DFT results

Formula, System, Functional, Remark, Result
α-aluminum(III) oxide, "Ga_Al-La_Al associate, charge -2, atom: Al with 6 O at 1.86 to 1.96 Å, 2.9 Å from the defect", PBEsol ΔSCF on r²SCAN geometries, "such values missed their lab check, which had only other elements", ΔBE(Al 2p) vs. defect-free bulk -1.08 eV
amorphous ZrO2 on amorphous Al2O3, Al atom (bonded to 4 O at 1.76 to 1.82 Å; 2.7 Å from the defect's centre; 3.1 Å into the amorphous Al2O3 from the interface) at an O vacancy (charge +2; 4.2 Å into the amorphous Al2O3 from the interface) in a stack, r²SCAN ΔSCF on HSE06 geometries, atoms' shifts narrowly missed their lab check; one small model of the interface; includes a wider rearrangement of the stack; the frozen core made Al's shifts 12% off in test molecules, change in the same atom's Al 2p binding energy on introducing the defect 0.56 eV
amorphous HfO2 between Ti3AlC(001) electrodes, Al atom (bonded to 1 O at 1.84 Å and 8 Ti at 2.67 to 3.21 Å; bonded to the added O; 4.1 Å into the electrode from the electrode's outer plane) at interstitial O (4.0 Å into the electrode from the electrode's outer plane) in a stack, r²SCAN ΔSCF, atoms' shifts narrowly missed their lab check; one small model of the interface; the stack's own moments are left out; the frozen core made Al's shifts 12% off in test molecules, ΔEB(Al 2p) relative to the electrode-interior average without the defect 0.49 eV
TaN(001)/a-Al2O3/TaN(001) MIM structure, Al atom (bonded to 3 O at 1.85 to 1.90 Å and 1 Ta at 2.71 Å; 2.4 Å into the amorphous Al2O3 from the electrode's outer plane) in a stack, LAK ΔSCF on r²SCAN geometries, "atoms' shifts narrowly missed their lab check; one small model of the interface; the stack has a lower, rebuilt form; the shift's zero is unsure by a few tenths of an eV; the frozen core made Al's shifts 12% off in test molecules", "EB − ⟨EB⟩ for Al 2p (average taken in amorphous Al2O3, 3–5.5 Å from the metal) -1.48 eV"
a-Al2O3-coated a-InGa3Zn2O8, Al atom (bonded to 4 O at 1.71 to 1.86 Å; 1.9 Å from the defect's centre; 0.4 Å into the amorphous InGa3Zn2O8 from the interface) at N on O's site with added H (charge +6; 1.6 Å into the amorphous InGa3Zn2O8 from the interface) in a stack, r²SCAN ΔSCF on HSE06 geometries, atoms' shifts narrowly missed their lab check; one small model of the interface; includes a wider rearrangement of the stack; an unsure alignment; a final state kept from drawing electrons into an empty level; the frozen core made Al's shifts 12% off in test molecules, change in the same atom's Al 2p binding energy on introducing the defect 1.34 eV
rhombohedral perovskite lanthanum aluminium oxide, "point defect Ca_La, charge -1, atom: Al with 6 O at 1.89 to 1.92 Å, 3.3 Å from the defect", r²SCAN ΔSCF, "such values missed their lab check, which had only other elements", ΔBE(Al 2p) vs. defect-free bulk -0.13 eV; initial-state term of ΔEB(Al 2p) (defective minus perfect crystal) -0.14 eV; final-state term of the Al 2p CLS (referenced to the defect-free bulk) 0.01 eV
Al2O3-covered Al0.25Ga0.75N(0001), Al atom (bonded to 1 H at 1.73 Å and 4 N at 1.93 to 1.99 Å; bonded to the added H; 4.2 Å into the Al0.25Ga0.75N from the interface at the N face (000-1) of Al0.25Ga0.75N) at interstitial H (charge -1; 4.8 Å into the Al0.25Ga0.75N from the interface at the N face (000-1) of Al0.25Ga0.75N) in a stack, PBEsol ΔSCF on HSE06 geometries, atoms' shifts narrowly missed their lab check; one small model of the interface; the glass has partly ordered; the frozen core made Al's shifts 12% off in test molecules, "change in the same atom's Al 2p binding energy on introducing the defect -0.65 eV; Al 2p initial-state shift referenced to the same atom without the defect -0.55 eV; screening part of the defect-induced Al 2p core-level shift (same atom, with vs. without the defect) -0.10 eV"
zincblende aluminium arsenide, "Be_Al-V_As associate, charge +2, atom: Al with 3 As at 2.39 Å, 3.0 Å from the defect", HSE06 ΔSCF on r²SCAN geometries, "such values missed their lab check, which had only other elements; one k-point can split like atoms by about 0.3 eV", ΔBE(Al 2p) vs. defect-free bulk 1.24 eV